ordered MnSi$_{0.5}$Ge$_{1.5}$ (space group Amm2) was studied in MS0 (remark: not the ground state), where its D(E) averaged from about 0.4 eV below to about 0.4 eV above E$_F$ equals 0.210 states/eV per atom, its spin polarisation of the electronic states near the Fermi level equals 77.63 % and its maximum local spin moment equals 1.115 μ_B.
A neutral vacant aluminum site (next to 4 Al, 2 B and 8 Ru) in Ru$_4$Al$_3$B$_2$ (space group P4/mmm) (simulation box of 36 atoms) was studied in r2SCAN, where its D(E) averaged from about 0.4 eV below to about 0.4 eV above E$_F$ equals 0.376 states/eV per atom.
The neutral hydrogen interstitial in W$_2$MnB$_2$ (space group P4/mbm) (simulation box of 30 atoms) was studied in r2SCAN (remark: not the ground state), where its D(E) averaged from about 0.4 eV below to about 0.4 eV above E$_F$ equals 0.339 states/eV per atom, its spin polarisation of the electronic states near the Fermi level equals -9.77 %, its total magnetic moment per cell equals 14.59 μ_B and its maximum local spin moment equals 2.498 μ_B.
Within HISS, a sheet of CuC3NH4I (space group P-1) (2 layers) is found to have a CBM depth below vacuum of 3.10 eV.